First-principles data

crystal	space group	case	method	result
cubic MgO2	Pa-3	(110) face, slab thickness = 6.8 Å	PBEsol	ionization energy 5.2 eV
Rh3Pd	I4/mmm	(100) surface, 7.6 Å film	LDA	density of states within about 0.2 eV of the Fermi level 1.854 states/eV per atom